| crystal | symmetry | case | functional | result |
|---|---|---|---|---|
| Si2GeO6 | No. 5 | +1.6% biaxial strain in (010), no Poisson relaxation | MACE-MPA-0 (machine-learned potential) | strain energy 2.560 meV atom⁻¹; mean biaxial stress (tension positive) 1.841 GPa |
| Fe2Co3Ni3 | P4mm | +3% biaxial strain in the (110) plane | EAM (force field) | strain energy 17.71 meV atom⁻¹; mean biaxial stress (tension positive) 8.027 GPa |
| Al2O3 (aluminum(III) oxide) | No. 148 | +2% [0001] uniaxial strain, lateral dimensions fixed | GGA-PBEsol | strain energy 3.407 meV atom⁻¹; uniaxial tensile stress (negative in compression) 6.498 GPa |
| Ga2AlP3 | Imm2 | +4.5% shear strain between [001] and [100] | PET-OMAD-S (machine-learned potential) | strain energy 7.371 meV atom⁻¹; σ_shear 2.591 GPa |
| CoMgO2 | No. 26 | (001) in-plane biaxial strain of -1.5% | rigid-ion Morse (force field) | strain energy 2.392 meV atom⁻¹; mean biaxial stress (tension positive) -2.207 GPa |
| Hf2SnGeO8 | Cmmm | +0.75% biaxial strain in the (010) plane | PET-MAD-S 1.6 (machine-learned potential) | strain energy 2.527 meV atom⁻¹; mean biaxial stress (tension positive) 4.580 GPa |
| Nb3Sc | No. 10 | -3% [100] uniaxial strain, lateral dimensions fixed | PET-OMat-S (machine-learned potential) | strain energy 9.239 meV atom⁻¹; uniaxial tensile stress (negative in compression) -5.424 GPa |
| ordered Mg0.5Zn0.5O | No. 187 | -2.25% biaxial strain in (10-10), no Poisson relaxation | PBE+U | strain energy 11.40 meV atom⁻¹; mean biaxial stress (tension positive) -7.211 GPa |
| NaLiSb2F12 | R-3m | -0.8% biaxial strain in the (10-10) plane | GGA-PBE | strain energy 0.476 meV atom⁻¹; mean biaxial stress (tension positive) -0.297 GPa |
| ordered SrZr0.5Hf0.5O3 | No. 87 | (110) in-plane biaxial strain of -3% | GGA-PBEsol | strain energy 32.04 meV atom⁻¹; mean biaxial stress (tension positive) -13.00 GPa |
| ordered In0.5Al0.5P | No. 115 | -1% [001] uniaxial strain | r²SCAN | strain energy 0.501 meV atom⁻¹; uniaxial tensile stress (negative in compression) -0.717 GPa |
| trigonal elemental selenium | - | +1% biaxial strain in (0001), no Poisson relaxation | vdW-DF-cx | strain energy 0.812 meV atom⁻¹; mean biaxial stress (tension positive) 0.491 GPa |
| VTiGe2Si2 | No. 22 | +1.12% shear deformation between [001] and [100] | MACE-MPA-0 (machine-learned potential) | strain energy 0.654 meV atom⁻¹; σ_shear 1.305 GPa |
| ordered Mg0.25Zn0.75O | No. 156 | (0001) in-plane biaxial strain of -1.2% | SevenNet-0 (machine-learned potential) | strain energy 2.359 meV atom⁻¹; mean biaxial stress (tension positive) -2.572 GPa |
| Li2TeO3 (lithium tellurite) | No. 9 | (100) in-plane biaxial strain of +1% | DFT-LDA | strain energy 0.518 meV atom⁻¹; mean biaxial stress (tension positive) 1.001 GPa |
| Ti2WHfSi4 | No. 6 | -1% [010] uniaxial strain | PET-OMAD-S (machine-learned potential) | strain energy 0.897 meV atom⁻¹; uniaxial tensile stress (negative in compression) -1.549 GPa |